Calculated properties

a-MoO$_3$ with 4.1 OH/nm² (Mo native oxide model), reaction O-H* + Ru(tmm)(CO)3 → O-Ru(CO)3(tmm·H)* (Ru(tmm)(CO)3 = tricarbonyl(trimethylenemethane)ruthenium) at a full inhibitor layer of acetic acid (bound by AcOH + OH* → C2H3O2* + H2O; 4.1 per nm²), less one molecule per cell,, 1.46 nm² supercell, gas pressure 10 Pa / transition-state theory on optB88-vdW//r2SCAN+rVV10 (remark: not checked against measurements; a structure isn't fully relaxed; from a constrained structure, not a true saddle; one patch of a glass that a learned potential made; the reference layer relaxed to a lower form; with estimated vibrations) / activation energy for reaction out of the adsorbed state from the Arrhenius equation at 250 °C 0.96 eV / base-10 logarithm of the unimolecular rate constant from the adsorbed state in s⁻¹ at 250 °C 3.9 / log10 of the reverse rate constant in s⁻¹ at 250 °C 2.9 / log10 of the gross forward rate per site in s⁻¹ at 250 °C, not corrected for the reverse reaction -3.7
NH3 adsorbed on α-quartz SiO2(0001) with 9.7 geminal silanols per nm², coverage 0.70 per nm², intact / r2SCAN+rVV10 / deformation energy of the surface 0.36 eV / adsorbate contribution to the deformation energy 0.00 eV / adsorbate-surface interaction energy relative to the deformed fragments -0.95 eV / non-local van der Waals contribution to the adsorption energy -0.08 eV / change in zero-point energy upon adsorption 0.10 eV / maximum adsorbate vibrational wavenumber (harmonic approximation) 3596 cm^-1
H-covered Ru(0001) (θ = 1 ML, fcc sites), C atom (in C7H20NSi, which has no bond to the surface; bonded to 3 H and Si; C-Si 1.87 Å) of reacted SiMe3(NEt2) (turned into C7H20NSi (with H from the slab, with no bond to the surface)), 0.99 nm⁻² coverage / r2SCAN on r2SCAN+rVV10 geometries (remark: other products may be lower; a charge-transfer final state, so the main line may lie higher) / q$_{Bader}$(C) with the core hole (hole charge included) -1.54 e / Bader electrons gained by the adsorbate upon core-hole creation (overestimates the charge transfer) 0.75
amorphous gallium zinc oxide (1:5 Ga:Zn) with one O replaced by F, replacing O that was bonded to Zn at 1.96, 2.00, 2.02 and 2.03 Å, Fermi energy at the conduction band edge, with respect to ½F$_2$ and ½O$_2$ / DD-PBE0 (remark: a learned potential made the glass; not checked against measurements; one site in one model; the ion has left its site, so it's more like an interstitial near a neutral vacancy) / formation energy in charge state -1 0.21 eV
single gas-phase pair of neutral Cr atoms, pair energy minus the sum of the isolated-atom energies, lowest state found / scalar-relativistic r2SCAN (remark: not checked against measurements) / interaction energy at a separation of 0.2 Å 10713.8 eV / interaction energy at a separation of 0.25 Å 6567.5 eV / interaction energy at a separation of 0.3 Å 4199.8 eV / interaction energy at a separation of 0.35 Å 2815.5 eV / interaction energy at a separation of 0.4 Å 1976.7 eV / interaction energy at a separation of 0.45 Å 1440.9 eV
gas-phase dissociation GeMe3(OSiMe3) → GeMe2(OSiMe3) + CH3 / B2GP-PLYP-D3(BJ)//ωB97X-D3(BJ) (remark: not checked against measurements) / D_0 3.40 eV
H-covered Ge(001)-2×1, reaction H* + H* → H2(g) (recombinative desorption; both atoms leave one Ge atom) with both atoms from the first of two neighbouring top atoms that aren't dimerised (GeH-H and GeH-H), 2.56 nm² cell / r2SCAN+rVV10 (remark: this method missed its lab check on barriers) / barrier height 1.66 eV / reverse barrier from the adsorbed products 0.64 eV
gaseous OPh, name: phenoxyl radical / r2SCAN-D4//ωB97X-D3(BJ) (remark: this method's mean absolute error is over its lab check's limit) / adiabatic electron affinity (EA_a) 2.16 eV
one CO2 molecule on free-standing monolayer h-BN with a triangular nine-atom hole (six B and three N) whose 9 rim atoms each carry one H / rev-vdW-DF2 on r2SCAN+rVV10 geometries (remark: r2SCAN+rVV10 missed its lab check on the few such cases measured) / physisorption energy (negative if bound) -0.260 eV
Si (space group Fd-3m), in shear on (110) along [1-10], other stresses relaxed / PBEsol / shear stress based on instantaneous area at a shear strain γ of 21% 7.02 GPa / shear stress based on instantaneous area at a shear strain γ of 24.5% 7.36 GPa / shear stress based on instantaneous area at a shear strain γ of 28% 7.44 GPa / shear stress based on instantaneous area at a shear strain γ of 31.5% 7.45 GPa / shear stress based on instantaneous area at a shear strain γ of 35% 7.23 GPa
gas-phase dissociative ionization e⁻ + SiPh(OMe)3 → Si(OMe)3⁺ + Ph + 2 e⁻ / B2GP-PLYP-D3(BJ)//ωB97X-D3(BJ) (remark: not checked against measurements) / thermochemical threshold E$_{th}$(0 K) 10.59 eV
tetragonal SrRu$_2$P$_2$ (space group I4/mmm), r²SCAN geometry / LAK + Boltzmann transport with a constant mean free path (remark: the same calculation in r2SCAN missed its lab check) / apparent Hall density at T = 295 K based on the magnitude of the average R$_H$ 2.98 ×10²² cm⁻³ / Hall mobility at 295 K divided by the mean free path in nm 1.04 cm²/Vs